DFT results

At the PET-MAD-S 1.6 (machine-learned potential) level, Y2Au2ZnHg2 [P-1] (remark: doubtful: a label or description may not fit the structure that was computed) shows an energy relative to the Cm order of -12.01 meV/atom.
According to MACE-MPA-0 (machine-learned potential), Ba4SiGe3 [Cm] (+1.6% uniaxial strain along [010]) has a volume of 33.5 Å³ per atom.